Calculated properties

When a (101̄0) slab of hexagonal intermetallic PdZn₅ in P6̄2m (16.3 Å film) is calculated with HSE (remark: doubtful), the work function is 3.94 eV.

When a (112̄0) slab of rhombohedral intermetallic BaRh₂Zn in R3m (8.7 Å film) is calculated with GGA-PBEsol, the work function is 3.38 eV.

When the (100) surface of Rh3Sn in I4/mmm (4.0 Å film) is calculated with SCAN+rVV10, the work function is 4.80 eV.

When a (010) slab of orthorhombic yttrium nickel silicide (Y₃Ni₂Si₂) in Immm (8.1 Å film) is calculated with GGA-PBEsol, the work function is 3.32 eV.

When a (110) slab of tetragonal C1 Ge1 Si1 in I4₁md (5.9 Å film) is calculated with HSE, the work function is 5.14 eV.

When a (0001) slab of hexagonal copper silicide (Cu₃Si) in P6₃/mmc (10.2 Å film) is calculated with r²SCAN, the work function is 4.94 eV.

When the (0001) surface of Ta3Mo4 in R-3m (13.0 Å film) is calculated with r²SCAN, the work function is 3.91 eV.

We ran HISS on a free-standing 2D crystal of monoclinic tantalum nickel telluride (TaNi₂Te₃) in P2₁/m (1 layer) and found that its work function is 4.95 eV.